We ran DFT-PBEsol on the (010) face of ZrTiO₄ (zirconium titanate) (P2₁/m) (5.4-Å-thick slab) and found that its ⟨d_NN⟩ is 1.865 Å, its film thickness (nucleus to nucleus) is 4.958 Å and its shortest interatomic distance is 1.793 Å.
We ran DFT-PBEsol on the (001) face of NaCl-type lanthanum monosulfide (11.6-Å-thick slab) and found that its ⟨d_NN⟩ is 2.840 Å, its film thickness (nucleus to nucleus) is 8.909 Å and its shortest interatomic distance is 2.780 Å.
We ran DFT-PBE on the (110) face of Co2Si-type distrontium germanide (6.6-Å-thick slab) and found that its ⟨d_NN⟩ is 3.072 Å, its film thickness (nucleus to nucleus) is 5.150 Å and its shortest interatomic distance is 2.780 Å.
When the (110) face of Pb₃SnSeTe₃ (P4/mmm) (16.1-Å-thick slab) is calculated with DFT-PBE, the ⟨d_NN⟩ is 3.088 Å, the film thickness (nucleus to nucleus) is 13.12 Å and the shortest interatomic distance is 2.916 Å.